Computed values

SiH(NMe2)3 adsorbed on bare MgO(100), coverage 0.71 per nm², intact by r2SCAN+rVV10 => shortest interfacial N-Mg bond, adsorbate N to substrate Mg 2.52 Å, maximum adsorption-induced Si–N bond length change 0.060 Å, maximum adsorption-induced C–N bond length change 0.030 Å, maximum adsorption-induced C–H bond length change -0.010 Å
HfB2 in P6/mmm, F migration by the interstitial mechanism, in the slowest direction, along [001] by r2SCAN+rVV10 + harmonic transition-state theory on rescaled r2SCAN geometries and vibrations (remark: not checked against measurements; most of the impurity would be trapped at vacancies, so a measured diffusivity would be lower) => log10 diffusivity (m²/s, T = 100 °C) -34.4, log10 diffusivity (m²/s, T = 400 °C) -21.4, log10 diffusivity (m²/s, T = 800 °C) -15.4, diffusion activation energy Q (from the slope of the Arrhenius plot at 400 °C) 2.16 eV, common logarithm of the diffusion frequency factor D₀ in m²/s at 400 °C -5.3
diamond cubic Si in Fd-3m, cubic, substitutional aluminum dopant complexed with a substitutional gold dopant (Al_Si–Au_Si), charge 0, spin 1, about C3v symmetry, nucleus: Si with 3 Si at 2.34 to 2.37 Å and 1 Al at 2.43 Å, 4.05 Å from the atom with the most spin, mean of 3 alike by DD-PBE0 on HSE06 geometries (remark: the ground state is unsure; the isotropic part lacks core polarization) => ²⁹Si a_iso -7.61 MHz, anisotropic part b of the silicon-29 hyperfine interaction (where A∥ = a + 2b) -2.53 MHz
Mo in Im-3m, cubic, Ti_Mo–P_Mo defect pair, 108 sites, pair separation 5.22 Å, site-to-site distance 5.23 Å, zero shared host neighbours by DFT-r2SCAN => change in relaxation volume upon pair formation 0.0 Å^3, largest displacement among the host lattice atoms 0.02 Å, partial charge on titanium from Bader analysis 1.21 e, closest Ti-Mo contact 2.74 Å, displacement of Ti from the ideal lattice site 0.01 Å, partial charge on phosphorus from Bader analysis -1.02 e
monoclinic O2Zr, fluorine substitutional on oxygen complexed with a lanthanum substitutional on zirconium (F_O–La_Zr), charge +1, spin 1/2, on the O site with 3 Zr at a mean 2.09 Å, about C1 symmetry, nucleus: Zr with 7 O at 2.03 to 2.47 Å, 2.06 Å from the atom with the most spin by r2SCAN on HSE06 geometries (remark: a lower, rearranged state exists; the isotropic part lacks core polarization; in a test radical the isotropic part was over 25% off the all-electron value) => ⁹¹Zr dipolar hyperfine term T (A∥ = a_iso + 2T) 0.74 MHz
Al2SiO5-covered GaN(0001), Ga dangling bond (backed by three N) with added Cl (charge 0; 0.1 Å into the GaN from the interface at the Ga face (0001) of GaN; nearest its centre are Cl at 1.1 Å, Ga at 1.1 Å and N at 2.2 Å) in a stack by PBEsol on HSE06 geometries (remark: atoms' shifts narrowly missed their lab check; one small model of the interface; includes a wider rearrangement of the stack) => defect-induced O 1s BE shift in the initial-state approximation (one atom, 3.6 Å from the defect center) 0.76 eV, defect-induced O 1s BE shift in the initial-state approximation (one atom, 3.7 Å from the defect center) 1.82 eV, defect-induced Ga 2p BE shift in the initial-state approximation (one atom, 3.8 Å from the defect center) 0.07 eV, defect-induced Ga 2p BE shift in the initial-state approximation (one atom, 4.0 Å from the defect center) 0.16 eV, defect-induced N 1s BE shift in the initial-state approximation (one atom, 4.1 Å from the defect center) 0.14 eV, defect-induced Ga 2p BE shift in the initial-state approximation (one atom, 4.1 Å from the defect center) 0.19 eV
bare SnO2(110) in the rutile structure, ordered monolayer of the phosphonic acid C2H7O3P (R-PO(OH)2 → RPO3H* + H*, R = ethyl, H* on a surface anion), 1-molecule cell, 2.33 molecules/nm² by rev-vdW-DF2 (remark: not checked against measurements; sensitive to the slab's thickness; protons moved, so the layer isn't quite the equation's product) => monolayer formation energy per molecule from the uncoated substrate and the vapor (negative values favorable) -3.84 eV, area-normalized reaction energy with respect to the uncoated substrate and the vapor (negative values favorable) -8.9 eV/nm²
alpha-cristobalite SiO2 (101) surface carrying 4.9 × 10¹⁴ single silanols/cm², band of the O-H stretch of OH bonded to Si (2 modes per cell) at the reacting site before the step O-SiMe3* + [AlMe2(OiPr)]2 → O-Al2Me3(OiPr)2* + SiMe4 (earlier: SiMe3(NMe2) binds at O-H and loses NMe2 as HNMe2), simulation cell of 1.6 nm² by rev-vdW-DF2 => average length of the stretching bonds 0.975 Å
the transition state of the gas-phase protolysis WBr3I2 + HI → WBr2I3 + HBr, doublet path by ωB97X-D3(BJ) => imaginary-mode wavenumber (magnitude) 553 cm-1, q_Hirshfeld (first reactant fragment) -0.05 e, fragment spin population of reactant 1 0.98
amorphous Ga2O3, O atom (bonded to 3 Ga at 1.83 to 2.08 Å), pristine structure from quench run 8 by LAK on r2SCAN geometries (remark: such values missed their lab check; a learned potential made the glass; the sign means little, as η is near 1) => NQCC C_Q for ¹⁷O -4.96 MHz
a free-standing (111) film of 4 cation layers cut from brookite (Pbca) TiO2, indexed on a 9.2 × 5.4 × 5.1 Å cell, with 7 H2O taken up on each face per 74 Å² cell by LDA on r2SCAN+rVV10 geometries (remark: not checked against measurements; these methods wrongly put other TiO2 phases below rutile) => total energy referenced to the bulk P42/mnm rutile phase and isolated H2O molecules (T = 0 K) -283.8 meV per cation, bulk energy difference ΔE (parent crystal minus P42/mnm rutile) -31.7 meV per cation
Si2Ti in Fddd, orthorhombic, cadmium diffusion via vacancies, Si-substitutional, in a pair with V_Si, axes chosen so that c > b > a, rich limits at Δμi = 0 or zero vacancy formation energy, whichever is reached first, without other compounds by optB86b-vdW on r2SCAN geometries (remark: the same calculation in r2SCAN missed its lab check; diffusion in real samples may be far faster) => Q with thermal equilibrium vacancies (Ti-rich limit) 2.11 eV, Q with thermal equilibrium vacancies (Si-rich limit) 2.94 eV
H3O⁺-mediated Si–N hydrolysis in the SiN_x cluster model Si(NH2)3-NH2 in aqueous acid, 2 additional explicit water molecules, 1 M etchant, associative mechanism by DLPNO-CCSD(T)/CBS//B3LYP-D4 plus ωB97M-V/SMD solvation (remark: this method missed its lab check; ωB97M-V's Si-N barriers are far below those from measured etch rates) => ΔG‡(25 °C, largest rise from reactants or any earlier minimum) 39.3 kJ/mol, log10 of the reaction rate per bond in 1/s from the Eyring equation at 25 °C with 1 M etchant 5.9
SiH3N(CH3)2* on Co/Si-terminated CoSi(100) with 1.9 EtCp/nm², A = 1.56 nm² by rev-vdW-DF2 (remark: an adsorbed state may be short-lived; it may split as it lands) => nearest-neighbour N_ads–Si_surf distance 1.99 Å, nearest-neighbour Si_ads–Co_surf distance 2.23 Å, shortest adsorbate-surface Si-Si bond length 2.74 Å, nearest-neighbour H_ads–Co_surf distance 1.51 Å, longest carbon-nitrogen bond length in the adsorbate 1.48 Å, N–Si bond length in the adsorbate 1.87 Å
fluorine-doped silicate glass (SiOF) with 7 at% F (Si36F8O68 supercell), reaction Si-O + HBr → Si-Br + H-O of one molecule with one Si-O bond, in the product, at one 1.63 Å Si–O bond picked for a low product, with the attacked Si bonded to 4 O, and the leaving O to 2 Si at 128° to the bond by r2SCAN+rVV10 (remark: the glass is a bond-switching model) => Bader charge on the attacked Si atom 3.15 e, atoms-in-molecules (AIM) net charge of the leaving oxygen -1.47 e, Bader charge of the bromine from the molecule -0.70 e, Bader charge on the transferred H atom 0.66 e
gas-phase reaction InMe2(OiPr) + H2O → InMe(OH)(OiPr) + CH4 by PBE0-D3(BJ) (remark: not checked against measurements) => molar reaction entropy Δ_rS_m at 298 K and 1 bar -24 J/(mol K)
In-Ga-Zn oxide (amorphous, 1:3:6 metal atomic ratio), Zn atom (bonded to 4 O at 1.89 to 2.09 Å), pristine structure from quench run 7 by LAK on r2SCAN geometries (remark: such values missed their lab check; a learned potential made the glass; the sign means little, as η is near 1) => electric quadrupole interaction constant C_Q(⁶⁷Zn) 26.6 MHz
Sc–N bond cleavage in Sc(OH)F(H2O)-NHSc(OH)2(H2O) (a cluster model of ScN) by OH⁻ in aqueous solution, explicit solvation by 3 extra waters, 1 molar etchant, hydrolytic mechanism by r2SCAN-D4/SMD//B3LYP-D4 (remark: this method missed its lab check; the metal has fewer neighbors than in many solids, so may react far more easily than its film; the metal may hold too few waters; ωB97M-V's barriers on metals are below measured ones; forms with a further bridge, which can be much lower, were left out) => ΔG‡(25 °C, largest rise from reactants or any earlier minimum) 42.6 kJ/mol, log10 of the reaction rate per bond in 1/s from the Eyring equation at 25 °C with 1 M etchant 5.3
isolated Ta adatom at the A step of stepped Os(0001) (square microfacet) by transition-state theory on r2SCAN+rVV10 (remark: this method missed its lab check on barriers) => hopping rate per path for step descent at 25 °C 8.1e-10 s⁻¹, hopping rate per path for step descent at 100 °C 1.7e-05 s⁻¹, hopping rate per path for step descent at 250 °C 1.4 s⁻¹, hopping rate per path for step descent at 400 °C 760 s⁻¹
SiH3SiH2 adsorbed on Si-terminated IrSi(011) (axes b < a < c) precovered with 2.5 CH2CHCH2 per nm², A = 1.57 nm² by RPBE//rev-vdW-DF2 (remark: the same calculation in rev-vdW-DF2 missed its lab check on clean surfaces) => formation energy referenced to gas-phase SiH4 and H2 -0.38 eV
interstitial H in amorphous In-Si-Zn oxide (In:Si:Zn = 3:1:2), mean over sites by DFT-r2SCAN (remark: a learned potential made the glass; not checked against measurements; some of its traps are shallow in r2SCAN, and may ionise in a larger cell) => relative energy of OH beside two trapped electrons with respect to the hydride (q = -1) -0.39 eV
SrO in the rock-salt structure with Be occupying 1 of the 16 Sr sites in the cell, fully relaxed, space group R3m, pseudocubic a ≤ b ≤ c, single-domain response at constant strain, 0 K by r2SCAN+rVV10 with PBEsol's Born charges and ε∞ (remark: this method missed its lab check) => mean zero-frequency dielectric permittivity ε(0) 15.5, static dielectric constant along a 15.5, static κ along the b axis 15.5, static εr along c 15.5
amorphous InGaZnO4 of low density (5.53 g/cm³), H atom (neighbours Ga at 1.60 Å (which has 3 O), Zn at 1.87 Å (4 O), In at 2.44 Å (4 O); nearest O at 2.63 and 2.65 Å) at an O vacancy holding one H (charge 0; as H on metal; the missing O was bonded to 1 In, 1 Ga and 1 Zn; nearest metals Ga at 1.7 Å, Zn at 2.2 Å, In at 2.3 Å, Ga at 2.8 Å and Ga at 3.3 Å) by LAK on r2SCAN geometries (remark: a learned potential made the glass; it may ionize in a larger cell; this form is never the stable one in HSE06) => l = 0 component of the spin population in the atom's PAW augmentation sphere 0.003 electrons
Ru2Al3 in I4/mmm, Os2Al3-type structure, in shear on (001) along [010], other stresses relaxed by DFT-r2SCAN => deformation energy (1.4% strain in shear) 1.0 meV per atom, deformation energy (3.5% strain in shear) 6.4 meV per atom, deformation energy (7% strain in shear) 25.6 meV per atom, deformation energy (10.5% strain in shear) 56.8 meV per atom, deformation energy (14% strain in shear) 98.4 meV per atom, deformation energy (17.5% strain in shear) 147.5 meV per atom